First-principles data

Cu self-diffusion in bulk fcc Cu was studied in RPBE (remark: the same calculation in r2SCAN missed its lab check), where its formation energy of the Cu vacancy equals 1.01 eV and its formation energy of the Cu self-interstitial equals 3.05 eV.